First-principles data

[GAM] Zr3TiN in R-3m, O substituting for N, 1 in 7: substitutional energy = -2.29 eV
[HSE] Pb3SnSSe3 in P1, neutral Pb vacancy (site 3 of 3), 32-atom cell, from the pure elements: defect formation energy = 1.59 eV
[r2SCAN+SOC] HfSc2Ru2Ga in I4/mmm: near-Fermi-level density of states (DOS, window half-width ≈ 0.4 eV) = 0.351 states/eV per atom, E_mix (ref. Sc3Ru2Ga and Hf3Ru2Ga, both P4/mmm) = -28.95 meV per atom
[HSE06+D3(BJ)] Hf4TaSe10 in P-1, Nb substituting for Hf (site 1 of 2), 1 in 8: near-Fermi-level density of states (DOS, window half-width ≈ 0.4 eV) = 0.271 states/eV per atom
[HSE] Ti3Cu2Pb3 in P-62m: cell volume per atom = 18.8 Å³ per atom
[LDA] Bi3SbSeTe5 in Cm, neutral V(Bi) center (site 1 of 3), 30-site supercell (remark: doubtful): M_tot per cell = 0.000 μ_B, maximum spin magnetic moment on a single atom = 0.000 μ_B
[r²SCAN] HfPdNiAl in P63mc, Au(Ni) center, 1 in every 8 substituted: lattice parameter a = 4.184 Å, c-axis length = 8.335 Å, mean dopant–neighbour distance over the 11 closest atoms = 2.776 Å, relative change in volume per atom = 1.608 %
[LDA] beta-PtO2 in Pnnm, (110) surface, t_film = 15.9 Å: vacuum work function = 7.10 eV
[r²SCAN] SnGe11 in C222, Pb(Sn) center, 1 in every 4 substituted: lattice parameter a = 5.761 Å, cell parameter along the b axis = 17.28 Å, c-axis length = 5.762 Å, mean dopant–neighbour distance over the 4 closest atoms = 2.653 Å, relative change in volume per atom = 0.412 %
[r²SCAN] Ti4GaC2S in P-6m2, (11-20) surface, t_film = 7.8 Å: mean NN distance = 2.181 Å, extent of the slab's atomic coordinates along the surface normal = 7.169 Å, min. internuclear distance = 2.018 Å
[HISS] InGa2AsSb2 in Imm2, (100) surface, 8.6 Å film: theoretical smallest direct gap = 1.642 eV
[GGA-PBEsol] FeIr2 in C2/c, neutral V(Ir) center (next to 4 Fe and 8 Ir), 48-site supercell: near-Fermi-level density of states (DOS, window half-width ≈ 0.4 eV) = 1.157 states/eV per atom, spin polarization ratio near the Fermi energy = -0.10 %, M_tot per cell = 1.011 μ_B, maximum spin magnetic moment on a single atom = 2.294 μ_B